{"compound": "B5Bi2P2Sb", "space_group": "R3m, rhombohedral", "system": "ε_biax = -1.2% in the (11-20) plane", "method": "HISS+SOC", "calculated smallest direct gap [eV]": 1.060}
{"compound": "C6Cl2N4S2", "space_group": "P21/c, monoclinic", "system": "P = 4 GPa", "method": "DD-RSH-CAM", "calculated smallest direct gap [eV]": 2.557}
{"compound": "Hf3SSe3Te2", "space_group": "Cm, monoclinic", "system": "ε_biax = +0.8% in the (100) plane", "method": "MGGAC", "calculated smallest direct gap [eV]": 0.756}
{"compound": "CsIBr6", "space_group": "P-1", "system": "started as P1", "method": "DD-r2SCANH", "calculated smallest direct gap [eV]": 3.552}
{"compound": "CsH", "space_group": "Pm-3m", "system": "+1% biaxial strain in the (111) plane", "method": "HSE06", "calculated smallest direct gap [eV]": 3.590, "experimental value": "CsH (Fm-3m): band gap = 4.4 eV (at zero pressure)"}
{"compound": "RhS2Tl", "space_group": "R3m, rhombohedral", "method": "HSE06", "calculated smallest direct gap [eV]": 1.486, "hole mass (harmonic mean over directions) [m_e]": 0.806}
{"compound": "Li8O8PbSn", "space_group": "Amm2, orthorhombic", "method": "HSE06", "calculated smallest direct gap [eV]": 3.575, "hole mass (harmonic mean over directions) [m_e]": 2.181}
{"compound": "CsScSSe", "space_group": "R3m", "method": "r2SCAN", "calculated smallest direct gap [eV]": 2.553}
{"compound": "AgBaCuSe2", "space_group": "Cmme, orthorhombic", "method": "r2SCAN+D3(BJ)", "calculated smallest direct gap [eV]": 1.637}
{"compound": "GePb3S4", "space_group": "Pmn21, orthorhombic", "method": "HSE06", "calculated smallest direct gap [eV]": 1.712}
{"compound": "brownmillerite In2O5Sr2", "method": "PBEsol+D3(BJ)", "calculated smallest direct gap [eV]": 1.047}
{"compound": "SnGe2SiO8", "space_group": "Cmmm", "system": "+1.6% uniaxial strain along [010]", "method": "HSE06@PBE", "calculated smallest direct gap [eV]": 3.692}
{"compound": "Ba2GeTe4", "space_group": "P21/m, monoclinic", "method": "PBEsol", "calculated smallest direct gap [eV]": 0.342}
{"compound": "1T-HfS2", "space_group": "P-3m1", "method": "rev-vdW-DF2", "calculated smallest direct gap [eV]": 1.793}
{"compound": "BaCaHN", "space_group": "P63mc, hexagonal", "system": "-1.2% [0001] uniaxial strain", "method": "vdW-DF-cx", "calculated smallest direct gap [eV]": 1.940}
{"compound": "LaYbH2O4", "space_group": "Pm", "system": "-2.4% biaxial strain in the (100) plane", "method": "HSE06", "remark": "4f levels left out", "calculated smallest direct gap [eV]": 5.611, "median energy of the optical transitions [eV]": 11.97, "energy relative to the unstrained cell [meV/atom]": 8.628, "mean in-plane stress, positive in tension [GPa]": -4.765}
{"compound": "As4CdGe2Sr", "space_group": "P1, triclinic", "method": "PBEsol", "calculated smallest direct gap [eV]": 0.235}
{"compound": "Bi4S4Si3Sn", "space_group": "P1, triclinic", "method": "r2SCAN+D3(BJ)", "calculated smallest direct gap [eV]": 0.747}
{"compound": "C14H4S12", "space_group": "P-1, triclinic", "system": "biaxially strained by +2.4% in the (010) plane, cell otherwise fixed", "method": "rVV10", "calculated smallest direct gap [eV]": 1.080}
{"compound": "SrLuF5", "space_group": "Immm", "method": "r2SCAN", "calculated smallest direct gap [eV]": 6.108}
{"compound": "C20H28Br2O4", "space_group": "P21/c, monoclinic", "system": "P = 4 GPa", "method": "HSEsol", "calculated smallest direct gap [eV]": 4.715}
{"compound": "O3Se", "space_group": "P-421c, tetragonal", "system": "P = 4 GPa", "method": "r2SCAN+D3(BJ)", "calculated smallest direct gap [eV]": 3.000}
{"compound": "GeI3", "space_group": "R-3, rhombohedral", "method": "GW (G0W0@r2SCAN)", "calculated smallest direct gap [eV]": 4.072}
{"compound": "Rb2CaBr4", "space_group": "I4/mmm", "method": "HSE06", "calculated smallest direct gap [eV]": 5.386, "hole mass (harmonic mean over directions) [m_e]": 2.064}